Calculated properties

PaVF6 (space group Fm-3m); HSE; bandgap calculated with the HSE06 hybrid functional 3.36 eV
LaCaNaF6 (space group P3); HSE; net magnetic moment μ 0.00 μ_B/atom
Be11Cu6Y2 (space group R-3m); GGA-PBE; shear modulus 77 GPa; Young's modulus E 188 GPa
CrLaOSe2 (space group Pnma); r²SCAN (remark: the magnetic order is undecided); maximum magnetic moment on an individual atom 2.49 Bohr magnetons; μ_0M_s 0.36 T; energetic preference for ferromagnetism over the lowest-lying alternative ordering 1 meV per magnetic atom
YRb2CsBr6 (space group C2/c); r²SCAN+rVV10; net magnetic moment μ 0.00 μ_B/atom
WO2I2 (space group Pnma); r²SCAN+rVV10; net magnetic moment μ 0.00 μ_B/atom
RuKO3 (space group Pm-3m); r²SCAN+rVV10; ρ_calc 5.39 g/cm3; energy relative to competing phases 28 meV atom⁻¹; E_coh 4.65 eV/atom
AsHCl2 (space group P212121); r²SCAN+D4; calculated minimum direct band gap 3.43 eV
Ni3Li2Si (space group P63/mmc); r²SCAN; bulk modulus B0 118 GPa
Ga3CuNb2 (space group P63/mmc); r²SCAN; ρ_calc 8.57 g/cm3; energy relative to competing phases -38 meV atom⁻¹; E_coh 4.60 eV/atom; density of states at the Fermi level 0.21 per eV per atom
Ni3K2Cs3F11 (space group P4mm); r²SCAN+U; volume 16.3 Å³ per atom
B2CN2 (space group R3m); r²SCAN+rVV10; E_f -1.04 eV/atom
Ta2BaTl2O7 (space group I4/mmm); r²SCAN+rVV10; net magnetic moment μ 0.00 μ_B/atom
TaRbCl6 (space group Fm-3m); r²SCAN+rVV10; net magnetic moment μ 0.00 μ_B/atom
K2PbCl6 (space group P21/c); r²SCAN+rVV10; E_f -1.60 eV/atom
V2MnLuO6 (space group Pmc21); r²SCAN; ρ_calc 6.85 g/cm3; energy relative to competing phases 24 meV atom⁻¹; E_coh 6.22 eV/atom; density of states at the Fermi level 0.14 per eV per atom
LiCrC2N4 (space group Pnnm); GGA-PBE; maximum magnetic moment on an individual atom 2.38 Bohr magnetons; μ_0M_s 0.00 T; energetic preference for ferromagnetism over the lowest-lying alternative ordering -6 meV per magnetic atom
Ti4Fe3CaO12 (space group Im-3); r²SCAN+U; volume 10.5 Å³ per atom
FeWB (space group Pnma); GGA-PBE; E_f -0.38 eV/atom
Eu3Bi2Te2S4 (space group R-3m); r²SCAN+U, with Eu²⁺ and U = 5 eV; r2SCAN+U band gap including 4f electrons 1.13 eV
Pb2OIF (space group Cmme); r²SCAN+rVV10; E_f -1.60 eV/atom
GaCuSc (space group Pnma); GGA-PBE; ρ_calc 5.89 g/cm3; energy relative to competing phases -53 meV atom⁻¹; E_coh 3.94 eV/atom; density of states at the Fermi level 0.49 per eV per atom
GeAs4Te5 (space group P3m1); r²SCAN+rVV10; net magnetic moment μ 0.00 μ_B/atom
Ca2NF (space group Fd-3m); an optimally tuned hybrid (PBE-based); calculated optimally tuned hybrid-functional separation between the lowest direct gap and the fundamental gap 0.00 eV; tuned SR EXX fraction 20.3 %; spread of the Wannier function used for tuning 2.00 Å²